ScTaC (P-3m1) by r²SCAN+rVV10 => mass density 8.62 g/cc, signed distance to the hull of all other phases (positive above) 8 meV per atom, atomisation energy per atom 7.40 eV/atom, electronic DOS g(EF) 0.35 per eV per atom